Relaxed structures from a DFT study of an ordered alloy with Te on 1 of 16 Si sites in Si (Fd-3m); neutral Si15Te cell of symmetry R3m, in shear on (111) along [11-2]

They can include metastable forms, forms that only their symmetry keeps from distorting, and reference structures, such as a clean host or a free molecule. Many lattices were held, and may come from another functional.

The crystal with its guest (Si15Te), relaxed in r2SCAN with the lattice free:
{"group": "R3m", "cell": {"a": 7.728, "c": 19.268}, "sites": [["Si", "3a", 0, 0, 0.3788], ["Si", "3a", 0, 0, 0.5029], ["Si", "3a", 0, 0, 0.8208], ["Si", "9b", 0.0009, 0.5005, 0.0036], ["Si", "9b", 0.019, 0.5095, 0.3827], ["Si", "9b", 0.168, 0.3359, 0.2133], ["Si", "9b", 0.172, 0.3439, 0.8368], ["Te", "3a", 0, 0, 0.9882]]}

The crystal with its guest (Si15Te), relaxed in r2SCAN with its shear strain held at 1.4% and its other strains free:
{"group": "Cm", "cell": {"a": 13.368, "b": 7.738, "c": 7.869, "beta": 125.29}, "sites": [["Si", "2a", 0.0023, 0.5, 0.0099], ["Si", "2a", 0.0029, 0.5, 0.5087], ["Si", "2a", 0.0097, 0, 0.5116], ["Si", "2a", 0.321, 0.5, 0.4624], ["Si", "2a", 0.3739, 0.5, 0.1494], ["Si", "2a", 0.3788, 0, 0.1365], ["Si", "2a", 0.3812, 0, 0.639], ["Si", "4b", 0.1301, 0.2524, 0.6403], ["Si", "4b", 0.1372, 0.2646, 0.1476], ["Si", "4b", 0.2507, 0.2425, 0.5098], ["Si", "4b", 0.2537, 0.2495, 0.0112], ["Te", "2a", 0.4868, 0.5, 0.9647]]}

The crystal with its guest (Si15Te), relaxed in r2SCAN with its shear strain held at 3.5% and its other strains free:
{"group": "Cm", "cell": {"a": 13.341, "b": 7.749, "c": 7.943, "beta": 126.03}, "sites": [["Si", "2a", 0.1189, 0.5, 0.3622], ["Si", "2a", 0.1213, 0.5, 0.8634], ["Si", "2a", 0.1249, 0, 0.849], ["Si", "2a", 0.1784, 0, 0.5368], ["Si", "2a", 0.4888, 0.5, 0.4869], ["Si", "2a", 0.4972, 0, 0.4914], ["Si", "2a", 0.4993, 0, 0.9917], ["Si", "4b", 0.2466, 0.2501, 0.9882], ["Si", "4b", 0.2495, 0.2569, 0.4912], ["Si", "4b", 0.3632, 0.2347, 0.8532], ["Si", "4b", 0.3687, 0.2469, 0.3589], ["Te", "2a", 0.0152, 0, 0.0355]]}

The crystal with its guest (Si15Te), relaxed in r2SCAN with its shear strain held at 7% and its other strains free:
{"group": "Cm", "cell": {"a": 13.284, "b": 7.773, "c": 8.067, "beta": 127.2}, "sites": [["Si", "2a", 0.0024, 0.5, 0.508], ["Si", "2a", 0.0131, 0, 0.5142], ["Si", "2a", 0.3237, 0.5, 0.4689], ["Si", "2a", 0.3773, 0.5, 0.1522], ["Si", "2a", 0.3784, 0, 0.1367], ["Si", "2a", 0.381, 0, 0.6361], ["Si", "2a", 0.498, 0, 0.0054], ["Si", "4b", 0.133, 0.2542, 0.6422], ["Si", "4b", 0.1365, 0.2672, 0.1459], ["Si", "4b", 0.2497, 0.2436, 0.507], ["Si", "4b", 0.2528, 0.2507, 0.0121], ["Te", "2a", 0.4824, 0.5, 0.9644]]}

The crystal with its guest (Si15Te), relaxed in r2SCAN with its shear strain held at 10.5% and its other strains free:
{"group": "Cm", "cell": {"a": 13.152, "b": 7.811, "c": 8.18, "beta": 127.86}, "sites": [["Si", "2a", 0.0007, 0.5, 0.5014], ["Si", "2a", 0.0141, 0, 0.5133], ["Si", "2a", 0.3591, 0.5, 0.5607], ["Si", "2a", 0.3663, 0.5, 0.1564], ["Si", "2a", 0.3782, 0, 0.6253], ["Si", "2a", 0.3783, 0, 0.134], ["Si", "2a", 0.4916, 0, 0.9923], ["Si", "4b", 0.1337, 0.2558, 0.6357], ["Si", "4b", 0.1342, 0.2711, 0.1357], ["Si", "4b", 0.2473, 0.2463, 0.4947], ["Si", "4b", 0.2491, 0.2479, 0.003], ["Te", "2a", 0.4829, 0.5, 0.9784]]}

The crystal with its guest (Si15Te), relaxed in r2SCAN with its shear strain held at 8.75% and its other strains free:
{"group": "Cm", "cell": {"a": 13.252, "b": 7.785, "c": 8.13, "beta": 127.77}, "sites": [["Si", "2a", 0.0036, 0.5, 0.9964], ["Si", "2a", 0.119, 0.5, 0.3649], ["Si", "2a", 0.1217, 0.5, 0.8632], ["Si", "2a", 0.122, 0, 0.8471], ["Si", "2a", 0.174, 0, 0.5248], ["Si", "2a", 0.486, 0.5, 0.4854], ["Si", "2a", 0.4978, 0, 0.4926], ["Si", "4b", 0.2476, 0.2491, 0.9881], ["Si", "4b", 0.2509, 0.2563, 0.4945], ["Si", "4b", 0.3638, 0.2321, 0.8549], ["Si", "4b", 0.3662, 0.2453, 0.3574], ["Te", "2a", 0.0189, 0, 0.0357]]}

The crystal with its guest (Si15Te), relaxed in r2SCAN with its shear strain held at 9.63% and its other strains free:
{"group": "Cm", "cell": {"a": 13.235, "b": 7.791, "c": 8.161, "beta": 128.05}, "sites": [["Si", "2a", 0.0021, 0.5, 0.5071], ["Si", "2a", 0.0147, 0, 0.515], ["Si", "2a", 0.3276, 0.5, 0.479], ["Si", "2a", 0.3781, 0.5, 0.1535], ["Si", "2a", 0.3784, 0, 0.1368], ["Si", "2a", 0.381, 0, 0.6346], ["Si", "2a", 0.4957, 0, 0.0026], ["Si", "4b", 0.1343, 0.255, 0.6428], ["Si", "4b", 0.1359, 0.268, 0.1444], ["Si", "4b", 0.2487, 0.2437, 0.5046], ["Si", "4b", 0.2521, 0.2509, 0.0117], ["Te", "2a", 0.4803, 0.5, 0.9643]]}

The crystal with its guest (Si15Te), relaxed in r2SCAN with its shear strain held at 10.06% and its other strains free:
{"group": "Cm", "cell": {"a": 13.221, "b": 7.794, "c": 8.175, "beta": 128.16}, "sites": [["Si", "2a", 0.0021, 0.5, 0.4975], ["Si", "2a", 0.0151, 0, 0.5148], ["Si", "2a", 0.331, 0.5, 0.1741], ["Si", "2a", 0.3772, 0.5, 0.6002], ["Si", "2a", 0.3786, 0, 0.6204], ["Si", "2a", 0.3812, 0, 0.1284], ["Si", "2a", 0.4953, 0, 0.9888], ["Si", "4b", 0.1347, 0.2552, 0.6269], ["Si", "4b", 0.1353, 0.2677, 0.1276], ["Si", "4b", 0.2483, 0.2434, 0.9937], ["Si", "4b", 0.2517, 0.2506, 0.4923], ["Te", "2a", 0.4795, 0.5, 0.9947]]}

The crystal with its guest (Si15Te), relaxed in r2SCAN with its shear strain held at 14% and its other strains free:
{"group": "Cm", "cell": {"a": 13.078, "b": 7.821, "c": 8.316, "beta": 128.93}, "sites": [["Si", "2a", 0.0004, 0.5, 0.5009], ["Si", "2a", 0.0154, 0, 0.5149], ["Si", "2a", 0.3628, 0.5, 0.5675], ["Si", "2a", 0.3678, 0.5, 0.1584], ["Si", "2a", 0.3788, 0, 0.6246], ["Si", "2a", 0.3792, 0, 0.1352], ["Si", "2a", 0.4889, 0, 0.9893], ["Si", "4b", 0.1333, 0.27, 0.1341], ["Si", "4b", 0.1358, 0.2564, 0.6373], ["Si", "4b", 0.2464, 0.2468, 0.4926], ["Si", "4b", 0.2481, 0.248, 0.0026], ["Te", "2a", 0.4794, 0.5, 0.9762]]}

The crystal with its guest (Si15Te), relaxed in r2SCAN with its shear strain held at 17.5% and its other strains free:
{"group": "Cm", "cell": {"a": 13.014, "b": 7.821, "c": 8.453, "beta": 130.01}, "sites": [["Si", "2a", 0, 0.5, 0.4999], ["Si", "2a", 0.013, 0.5, 0.0129], ["Si", "2a", 0.1197, 0.5, 0.8636], ["Si", "2a", 0.12, 0.5, 0.3749], ["Si", "2a", 0.131, 0, 0.8403], ["Si", "2a", 0.1339, 0, 0.4271], ["Si", "2a", 0.4837, 0.5, 0.4843], ["Si", "4b", 0.2533, 0.2523, 0.9984], ["Si", "4b", 0.2543, 0.2529, 0.5089], ["Si", "4b", 0.3622, 0.243, 0.3613], ["Si", "4b", 0.3672, 0.2318, 0.8666], ["Te", "2a", 0.0248, 0, 0.0265]]}

The crystal with its guest (Si15Te), relaxed in r2SCAN with its shear strain held at 21% and its other strains free:
{"group": "Cm", "cell": {"a": 12.96, "b": 7.816, "c": 8.591, "beta": 131.1}, "sites": [["Si", "2a", 0.0007, 0.5, 0.5007], ["Si", "2a", 0.0148, 0.5, 0.0149], ["Si", "2a", 0.1184, 0.5, 0.8624], ["Si", "2a", 0.1186, 0.5, 0.3739], ["Si", "2a", 0.1297, 0, 0.839], ["Si", "2a", 0.1307, 0, 0.422], ["Si", "2a", 0.483, 0.5, 0.4836], ["Si", "4b", 0.2547, 0.2525, 0.9997], ["Si", "4b", 0.2553, 0.2527, 0.5103], ["Si", "4b", 0.3602, 0.2426, 0.3597], ["Si", "4b", 0.3673, 0.2336, 0.867], ["Te", "2a", 0.0292, 0, 0.0301]]}

The crystal with its guest (Si15Te), relaxed in r2SCAN with its shear strain held at 24.5% and its other strains free:
{"group": "Cm", "cell": {"a": 12.893, "b": 7.831, "c": 8.717, "beta": 132.2}, "sites": [["Si", "2a", 0.0172, 0, 0.5168], ["Si", "2a", 0.3714, 0.5, 0.5821], ["Si", "2a", 0.372, 0.5, 0.161], ["Si", "2a", 0.3821, 0, 0.6267], ["Si", "2a", 0.3824, 0, 0.1382], ["Si", "2a", 0.4834, 0, 0.9833], ["Si", "2a", 0.4983, 0, 0.4984], ["Si", "4b", 0.1333, 0.266, 0.1335], ["Si", "4b", 0.1412, 0.2577, 0.6415], ["Si", "4b", 0.2437, 0.2475, 0.4887], ["Si", "4b", 0.2441, 0.2475, 0.9989], ["Te", "2a", 0.4686, 0.5, 0.9682]]}

The crystal with its guest (Si15Te), relaxed in r2SCAN with its shear strain held at 28% and its other strains free:
{"group": "Cm", "cell": {"a": 12.827, "b": 7.855, "c": 8.838, "beta": 133.32}, "sites": [["Si", "2a", 0.0166, 0, 0.5163], ["Si", "2a", 0.3727, 0.5, 0.5852], ["Si", "2a", 0.3733, 0.5, 0.1605], ["Si", "2a", 0.3828, 0, 0.6277], ["Si", "2a", 0.383, 0, 0.1384], ["Si", "2a", 0.4819, 0, 0.9819], ["Si", "2a", 0.4971, 0, 0.4971], ["Si", "4b", 0.1348, 0.2662, 0.1349], ["Si", "4b", 0.1421, 0.2577, 0.6423], ["Si", "4b", 0.2425, 0.2476, 0.4881], ["Si", "4b", 0.2429, 0.2478, 0.9973], ["Te", "2a", 0.468, 0.5, 0.9677]]}

The crystal with its guest (Si15Te), relaxed in r2SCAN with its shear strain held at 31.5% and its other strains free:
{"group": "Cm", "cell": {"a": 12.771, "b": 7.88, "c": 8.96, "beta": 134.48}, "sites": [["Si", "2a", 0.0154, 0, 0.5154], ["Si", "2a", 0.3737, 0.5, 0.5879], ["Si", "2a", 0.3743, 0.5, 0.1598], ["Si", "2a", 0.3838, 0, 0.629], ["Si", "2a", 0.3839, 0, 0.1388], ["Si", "2a", 0.4809, 0, 0.9809], ["Si", "2a", 0.4957, 0, 0.4958], ["Si", "4b", 0.1367, 0.2663, 0.1367], ["Si", "4b", 0.1429, 0.2576, 0.643], ["Si", "4b", 0.2413, 0.2477, 0.4874], ["Si", "4b", 0.2416, 0.2478, 0.9956], ["Te", "2a", 0.4672, 0.5, 0.9669]]}

The crystal with its guest (Si15Te), relaxed in r2SCAN with its shear strain held at 35% and its other strains free:
{"group": "Cm", "cell": {"a": 12.689, "b": 7.91, "c": 8.888, "beta": 134.34}, "sites": [["Si", "2a", 0, 0, 0.5056], ["Si", "2a", 0.0002, 0.5, 0.4857], ["Si", "2a", 0.2158, 0.5, 0.8407], ["Si", "2a", 0.2453, 0, 0.8605], ["Si", "2a", 0.2545, 0.5, 0.3696], ["Si", "2a", 0.2844, 0, 0.4093], ["Si", "2a", 0.4999, 0, 0.0204], ["Si", "4b", 0.2462, 0.2481, 0.0059], ["Si", "4b", 0.2538, 0.2521, 0.5134], ["Si", "4b", 0.4999, 0.2338, 0.8616], ["Si", "4b", 0.4999, 0.2574, 0.356], ["Te", "2a", 0.0001, 0, 0.0344]]}

The crystal with its guest (Si15Te), relaxed in r2SCAN with its shear strain held at 38.5% and its other strains free:
{"group": "Cm", "cell": {"a": 12.588, "b": 7.939, "c": 8.66, "beta": 133.12}, "sites": [["Si", "2a", 0, 0.5, 0.0235], ["Si", "2a", 0, 0, 0.5076], ["Si", "2a", 0.0004, 0.5, 0.4866], ["Si", "2a", 0.2174, 0.5, 0.84], ["Si", "2a", 0.2454, 0, 0.8596], ["Si", "2a", 0.2541, 0.5, 0.3684], ["Si", "2a", 0.2829, 0, 0.4065], ["Si", "4b", 0.2464, 0.2488, 0.007], ["Si", "4b", 0.2536, 0.2516, 0.5149], ["Si", "4b", 0.4996, 0.2575, 0.3541], ["Si", "4b", 0.4999, 0.2329, 0.8599], ["Te", "2a", 0.0008, 0, 0.0359]]}

The crystal with its guest (Si15Te), relaxed in r2SCAN with its shear strain held at 45.5% and its other strains free:
{"group": "Cm", "cell": {"a": 12.387, "b": 7.987, "c": 8.208, "beta": 130.55}, "sites": [["Si", "2a", 0.0008, 0.5, 0.0321], ["Si", "2a", 0.2203, 0.5, 0.8363], ["Si", "2a", 0.2453, 0, 0.8571], ["Si", "2a", 0.2538, 0.5, 0.3675], ["Si", "2a", 0.2789, 0, 0.3995], ["Si", "2a", 0.4999, 0, 0.4891], ["Si", "2a", 0.4999, 0.5, 0.5141], ["Si", "4b", 0.0005, 0.271, 0.8546], ["Si", "4b", 0.2474, 0.2506, 0.0099], ["Si", "4b", 0.253, 0.2503, 0.5193], ["Si", "4b", 0.4984, 0.2578, 0.3509], ["Te", "2a", 0.0025, 0, 0.0348]]}

The crystal with its guest (Si15Te), relaxed in r2SCAN with its shear strain held at 42% and its other strains free:
{"group": "Cm", "cell": {"a": 12.493, "b": 7.955, "c": 8.439, "beta": 131.86}, "sites": [["Si", "2a", 0.0004, 0.5, 0.0274], ["Si", "2a", 0.2189, 0.5, 0.8375], ["Si", "2a", 0.2457, 0, 0.8587], ["Si", "2a", 0.2537, 0.5, 0.3678], ["Si", "2a", 0.281, 0, 0.4035], ["Si", "2a", 0.4998, 0, 0.4874], ["Si", "2a", 0.4998, 0.5, 0.5111], ["Si", "4b", 0.0003, 0.2689, 0.8573], ["Si", "4b", 0.247, 0.25, 0.0083], ["Si", "4b", 0.2532, 0.251, 0.5171], ["Si", "4b", 0.4989, 0.2579, 0.3526], ["Te", "2a", 0.002, 0, 0.036]]}

The crystal with its guest (Si15Te), relaxed in r2SCAN with the lattice free:
{"group": "R3m", "cell": {"a": 7.781, "c": 19.059}, "sites": [["Si", "3a", 0, 0, 0.3757], ["Si", "3a", 0, 0, 0.5], ["Si", "3a", 0, 0, 0.8596], ["Si", "9b", 0.0043, 0.5021, 0.9989], ["Si", "9b", 0.0412, 0.5206, 0.3801], ["Si", "9b", 0.1677, 0.3354, 0.208], ["Si", "9b", 0.1688, 0.3376, 0.8344], ["Te", "3a", 0, 0, 0]]}

The crystal with its guest (Si15Te), relaxed in PBEsol with the lattice free:
{"group": "R3m", "cell": {"a": 7.707, "c": 19.202}, "sites": [["Si", "3a", 0, 0, 0.1817], ["Si", "3a", 0, 0, 0.4973], ["Si", "3a", 0, 0, 0.6212], ["Si", "9b", 0.0038, 0.5019, 0.1194], ["Si", "9b", 0.0114, 0.5057, 0.4957], ["Si", "9b", 0.1668, 0.3336, 0.3291], ["Si", "9b", 0.174, 0.348, 0.9506], ["Te", "3a", 0, 0, 0.0157]]}

The crystal with its guest (Si15Te), relaxed in PBEsol with its shear strain held at 1.4% and its other strains free:
{"group": "Cm", "cell": {"a": 13.333, "b": 7.715, "c": 7.844, "beta": 125.31}, "sites": [["Si", "2a", 0.0028, 0.5, 0.5082], ["Si", "2a", 0.0033, 0.5, 0.0119], ["Si", "2a", 0.0111, 0, 0.5144], ["Si", "2a", 0.3185, 0.5, 0.455], ["Si", "2a", 0.3761, 0.5, 0.1498], ["Si", "2a", 0.3789, 0, 0.1366], ["Si", "2a", 0.3826, 0, 0.6411], ["Si", "4b", 0.1306, 0.2533, 0.6424], ["Si", "4b", 0.1361, 0.2612, 0.1474], ["Si", "4b", 0.2513, 0.2418, 0.5122], ["Si", "4b", 0.2542, 0.25, 0.0132], ["Te", "2a", 0.4825, 0.5, 0.9528]]}

The crystal with its guest (Si15Te), relaxed in PBEsol with its shear strain held at 3.5% and its other strains free:
{"group": "Cm", "cell": {"a": 13.306, "b": 7.726, "c": 7.918, "beta": 126.05}, "sites": [["Si", "2a", 0.0015, 0.5, 0.0097], ["Si", "2a", 0.0028, 0.5, 0.508], ["Si", "2a", 0.0139, 0, 0.5179], ["Si", "2a", 0.3205, 0.5, 0.4574], ["Si", "2a", 0.3766, 0.5, 0.1538], ["Si", "2a", 0.3789, 0, 0.1367], ["Si", "2a", 0.3825, 0, 0.6393], ["Si", "4b", 0.1326, 0.2546, 0.6435], ["Si", "4b", 0.1348, 0.261, 0.1451], ["Si", "4b", 0.2509, 0.2425, 0.5099], ["Si", "4b", 0.2537, 0.2502, 0.0139], ["Te", "2a", 0.4791, 0.5, 0.9526]]}

The crystal with its guest (Si15Te), relaxed in PBEsol with its shear strain held at 7% and its other strains free:
{"group": "Cm", "cell": {"a": 13.243, "b": 7.747, "c": 8.041, "beta": 127.2}, "sites": [["Si", "2a", 0.0029, 0.5, 0.5077], ["Si", "2a", 0.0177, 0, 0.5214], ["Si", "2a", 0.323, 0.5, 0.4617], ["Si", "2a", 0.3776, 0.5, 0.1582], ["Si", "2a", 0.3791, 0, 0.1373], ["Si", "2a", 0.3828, 0, 0.6376], ["Si", "2a", 0.4989, 0, 0.0066], ["Si", "4b", 0.1332, 0.2609, 0.1425], ["Si", "4b", 0.1355, 0.2561, 0.6453], ["Si", "4b", 0.2502, 0.2431, 0.5067], ["Si", "4b", 0.253, 0.2505, 0.0144], ["Te", "2a", 0.4741, 0.5, 0.9516]]}

The crystal with its guest (Si15Te), relaxed in PBEsol with its shear strain held at 14% and its other strains free:
{"group": "Cm", "cell": {"a": 13.056, "b": 7.795, "c": 8.297, "beta": 128.99}, "sites": [["Si", "2a", 0.0121, 0.5, 0.0119], ["Si", "2a", 0.1196, 0.5, 0.8631], ["Si", "2a", 0.1199, 0.5, 0.3747], ["Si", "2a", 0.134, 0, 0.836], ["Si", "2a", 0.1375, 0, 0.4389], ["Si", "2a", 0.4784, 0.5, 0.479], ["Si", "2a", 0.4984, 0, 0.4982], ["Si", "4b", 0.2522, 0.2532, 0.9962], ["Si", "4b", 0.2534, 0.2541, 0.5091], ["Si", "4b", 0.3604, 0.2414, 0.3593], ["Si", "4b", 0.3696, 0.2336, 0.869], ["Te", "2a", 0.0288, 0, 0.0311]]}

The crystal with its guest (Si15Te), relaxed in PBEsol with its shear strain held at 17.5% and its other strains free:
{"group": "Cm", "cell": {"a": 12.989, "b": 7.792, "c": 8.432, "beta": 130.06}, "sites": [["Si", "2a", 0.0012, 0.5, 0.5016], ["Si", "2a", 0.0232, 0, 0.5229], ["Si", "2a", 0.3655, 0.5, 0.5662], ["Si", "2a", 0.3681, 0.5, 0.1657], ["Si", "2a", 0.3809, 0, 0.6251], ["Si", "2a", 0.382, 0, 0.1387], ["Si", "2a", 0.4851, 0, 0.9848], ["Si", "4b", 0.1296, 0.2654, 0.1297], ["Si", "4b", 0.1423, 0.2593, 0.6433], ["Si", "4b", 0.2451, 0.2463, 0.4886], ["Si", "4b", 0.2468, 0.2468, 0.0034], ["Te", "2a", 0.4665, 0.5, 0.9648]]}

The crystal with its guest (Si15Te), relaxed in PBEsol with its shear strain held at 12.25% and its other strains free:
{"group": "Cm", "cell": {"a": 13.095, "b": 7.79, "c": 8.232, "beta": 128.45}, "sites": [["Si", "2a", 0.0014, 0.5, 0.5018], ["Si", "2a", 0.0205, 0, 0.5199], ["Si", "2a", 0.3609, 0.5, 0.5585], ["Si", "2a", 0.3651, 0.5, 0.163], ["Si", "2a", 0.3798, 0, 0.6256], ["Si", "2a", 0.3801, 0, 0.1361], ["Si", "2a", 0.4898, 0, 0.99], ["Si", "4b", 0.1311, 0.2666, 0.1319], ["Si", "4b", 0.1381, 0.2582, 0.6394], ["Si", "4b", 0.247, 0.2456, 0.4921], ["Si", "4b", 0.2484, 0.2466, 0.0038], ["Te", "2a", 0.4733, 0.5, 0.9704]]}

The crystal with its guest (Si15Te), relaxed in PBEsol with its shear strain held at 8.75% and its other strains free:
{"group": "Cm", "cell": {"a": 13.212, "b": 7.757, "c": 8.104, "beta": 127.78}, "sites": [["Si", "2a", 0.0028, 0.5, 0.5072], ["Si", "2a", 0.0195, 0, 0.5226], ["Si", "2a", 0.3263, 0.5, 0.4697], ["Si", "2a", 0.3778, 0.5, 0.1597], ["Si", "2a", 0.3793, 0, 0.1375], ["Si", "2a", 0.3829, 0, 0.6364], ["Si", "2a", 0.4971, 0, 0.0044], ["Si", "4b", 0.1325, 0.2613, 0.1409], ["Si", "4b", 0.1369, 0.2569, 0.6461], ["Si", "4b", 0.2493, 0.2428, 0.5043], ["Si", "4b", 0.2525, 0.2505, 0.0142], ["Te", "2a", 0.4721, 0.5, 0.9514]]}

The crystal with its guest (Si15Te), relaxed in PBEsol with its shear strain held at 11.37% and its other strains free:
{"group": "Cm", "cell": {"a": 13.119, "b": 7.786, "c": 8.2, "beta": 128.19}, "sites": [["Si", "2a", 0.0013, 0.5, 0.5016], ["Si", "2a", 0.0196, 0, 0.519], ["Si", "2a", 0.3603, 0.5, 0.5582], ["Si", "2a", 0.3645, 0.5, 0.1621], ["Si", "2a", 0.3796, 0, 0.6258], ["Si", "2a", 0.3799, 0, 0.1356], ["Si", "2a", 0.4907, 0, 0.991], ["Si", "4b", 0.1317, 0.2669, 0.1325], ["Si", "4b", 0.1371, 0.2579, 0.6385], ["Si", "4b", 0.2473, 0.2455, 0.4929], ["Si", "4b", 0.2486, 0.2465, 0.0035], ["Te", "2a", 0.4747, 0.5, 0.9718]]}

The crystal with its guest (Si15Te), relaxed in PBEsol with its shear strain held at 10.94% and its other strains free:
{"group": "Cm", "cell": {"a": 13.154, "b": 7.77, "c": 8.182, "beta": 128.37}, "sites": [["Si", "2a", 0.0055, 0.5, 0.0116], ["Si", "2a", 0.117, 0.5, 0.8681], ["Si", "2a", 0.1201, 0.5, 0.3783], ["Si", "2a", 0.1236, 0, 0.4095], ["Si", "2a", 0.1663, 0, 0.8205], ["Si", "2a", 0.478, 0.5, 0.4804], ["Si", "2a", 0.4971, 0, 0.5007], ["Si", "4b", 0.2485, 0.2503, 0.5101], ["Si", "4b", 0.2521, 0.2575, 0.004], ["Si", "4b", 0.361, 0.2421, 0.3686], ["Si", "4b", 0.369, 0.2385, 0.8754], ["Te", "2a", 0.0311, 0, 0.0144]]}

The crystal with its guest (Si15Te), relaxed in PBEsol with its shear strain held at 10.94% and its other strains free:
{"group": "Cm", "cell": {"a": 13.125, "b": 7.785, "c": 8.182, "beta": 128.04}, "sites": [["Si", "2a", 0.0014, 0.5, 0.502], ["Si", "2a", 0.0195, 0, 0.5188], ["Si", "2a", 0.3589, 0.5, 0.5548], ["Si", "2a", 0.3655, 0.5, 0.1617], ["Si", "2a", 0.3795, 0, 0.6261], ["Si", "2a", 0.3797, 0, 0.1357], ["Si", "2a", 0.4909, 0, 0.9915], ["Si", "4b", 0.1317, 0.267, 0.1329], ["Si", "4b", 0.1369, 0.2579, 0.6389], ["Si", "4b", 0.2471, 0.2452, 0.4932], ["Si", "4b", 0.2489, 0.2468, 0.0042], ["Te", "2a", 0.4752, 0.5, 0.9708]]}

The crystal with its guest (Si15Te), relaxed in PBEsol with its shear strain held at 10.5% and its other strains free:
{"group": "Cm", "cell": {"a": 13.168, "b": 7.768, "c": 8.167, "beta": 128.25}, "sites": [["Si", "2a", 0.0027, 0.5, 0.499], ["Si", "2a", 0.0211, 0, 0.5188], ["Si", "2a", 0.3331, 0.5, 0.1788], ["Si", "2a", 0.3767, 0.5, 0.592], ["Si", "2a", 0.3796, 0, 0.6216], ["Si", "2a", 0.383, 0, 0.1314], ["Si", "2a", 0.4949, 0, 0.9887], ["Si", "4b", 0.1315, 0.2619, 0.1248], ["Si", "4b", 0.1383, 0.2576, 0.6305], ["Si", "4b", 0.248, 0.2423, 0.9955], ["Si", "4b", 0.2516, 0.2499, 0.4902], ["Te", "2a", 0.4701, 0.5, 0.9876]]}

The crystal with its guest (Si15Te), relaxed in PBEsol with its shear strain held at 9.63% and its other strains free:
{"group": "Cm", "cell": {"a": 13.196, "b": 7.763, "c": 8.136, "beta": 128.05}, "sites": [["Si", "2a", 0.0028, 0.5, 0.4987], ["Si", "2a", 0.0203, 0, 0.5175], ["Si", "2a", 0.3292, 0.5, 0.1812], ["Si", "2a", 0.3775, 0.5, 0.5944], ["Si", "2a", 0.3794, 0, 0.6212], ["Si", "2a", 0.3829, 0, 0.1303], ["Si", "2a", 0.4961, 0, 0.9892], ["Si", "4b", 0.132, 0.2616, 0.1244], ["Si", "4b", 0.1376, 0.2573, 0.629], ["Si", "4b", 0.2487, 0.2426, 0.9948], ["Si", "4b", 0.2521, 0.2503, 0.4905], ["Te", "2a", 0.4711, 0.5, 0.9903]]}

The crystal with its guest (Si15Te), relaxed in PBEsol with its shear strain held at 14.44% and its other strains free:
{"group": "Cm", "cell": {"a": 13.044, "b": 7.796, "c": 8.313, "beta": 129.11}, "sites": [["Si", "2a", 0.0016, 0.5, 0.502], ["Si", "2a", 0.0215, 0, 0.5213], ["Si", "2a", 0.3613, 0.5, 0.5591], ["Si", "2a", 0.3676, 0.5, 0.1639], ["Si", "2a", 0.3804, 0, 0.6256], ["Si", "2a", 0.3806, 0, 0.1373], ["Si", "2a", 0.4877, 0, 0.9881], ["Si", "4b", 0.1304, 0.2663, 0.1311], ["Si", "4b", 0.1398, 0.2585, 0.6414], ["Si", "4b", 0.246, 0.2455, 0.4907], ["Si", "4b", 0.2481, 0.2471, 0.0044], ["Te", "2a", 0.4708, 0.5, 0.9674]]}

The crystal with its guest (Si15Te), relaxed in PBEsol with its shear strain held at 17.94% and its other strains free:
{"group": "Cm", "cell": {"a": 12.98, "b": 7.79, "c": 8.449, "beta": 130.19}, "sites": [["Si", "2a", 0.0013, 0.5, 0.5015], ["Si", "2a", 0.023, 0, 0.5228], ["Si", "2a", 0.3652, 0.5, 0.566], ["Si", "2a", 0.369, 0.5, 0.1654], ["Si", "2a", 0.3814, 0, 0.6257], ["Si", "2a", 0.382, 0, 0.1388], ["Si", "2a", 0.4848, 0, 0.9848], ["Si", "4b", 0.1296, 0.2653, 0.13], ["Si", "4b", 0.1425, 0.2593, 0.6436], ["Si", "4b", 0.2449, 0.246, 0.4885], ["Si", "4b", 0.2465, 0.2469, 0.0034], ["Te", "2a", 0.4662, 0.5, 0.9641]]}

The crystal with its guest (Si15Te), relaxed in PBEsol with its shear strain held at 21.44% and its other strains free:
{"group": "Cm", "cell": {"a": 12.917, "b": 7.79, "c": 8.579, "beta": 131.29}, "sites": [["Si", "2a", 0.0006, 0.5, 0.5008], ["Si", "2a", 0.0243, 0, 0.5237], ["Si", "2a", 0.3694, 0.5, 0.5731], ["Si", "2a", 0.37, 0.5, 0.1661], ["Si", "2a", 0.3822, 0, 0.6258], ["Si", "2a", 0.383, 0, 0.1399], ["Si", "2a", 0.4817, 0, 0.9815], ["Si", "4b", 0.1293, 0.2648, 0.1295], ["Si", "4b", 0.1451, 0.2599, 0.6456], ["Si", "4b", 0.244, 0.2468, 0.4869], ["Si", "4b", 0.2447, 0.2468, 0.0016], ["Te", "2a", 0.4625, 0.5, 0.9619]]}

The crystal with its guest (Si15Te), relaxed in PBEsol with its shear strain held at 24.94% and its other strains free:
{"group": "Cm", "cell": {"a": 12.838, "b": 7.81, "c": 8.699, "beta": 132.38}, "sites": [["Si", "2a", 0.0251, 0, 0.5244], ["Si", "2a", 0.3711, 0.5, 0.1654], ["Si", "2a", 0.3722, 0.5, 0.5783], ["Si", "2a", 0.383, 0, 0.6266], ["Si", "2a", 0.3834, 0, 0.1401], ["Si", "2a", 0.4791, 0, 0.979], ["Si", "2a", 0.4996, 0, 0.4996], ["Si", "4b", 0.1299, 0.2651, 0.1301], ["Si", "4b", 0.147, 0.2603, 0.647], ["Si", "4b", 0.2429, 0.2469, 0.9996], ["Si", "4b", 0.2431, 0.2474, 0.4861], ["Te", "2a", 0.4608, 0.5, 0.9609]]}

The crystal with its guest (Si15Te), relaxed in PBEsol with its shear strain held at 28.44% and its other strains free:
{"group": "Cm", "cell": {"a": 12.766, "b": 7.831, "c": 8.816, "beta": 133.5}, "sites": [["Si", "2a", 0.0245, 0, 0.5242], ["Si", "2a", 0.3732, 0.5, 0.1647], ["Si", "2a", 0.3733, 0.5, 0.5817], ["Si", "2a", 0.3839, 0, 0.1403], ["Si", "2a", 0.384, 0, 0.6279], ["Si", "2a", 0.4769, 0, 0.9769], ["Si", "2a", 0.4981, 0, 0.498], ["Si", "4b", 0.1318, 0.266, 0.1319], ["Si", "4b", 0.1481, 0.2604, 0.6482], ["Si", "4b", 0.2414, 0.2474, 0.9975], ["Si", "4b", 0.2415, 0.2474, 0.4853], ["Te", "2a", 0.4607, 0.5, 0.9605]]}
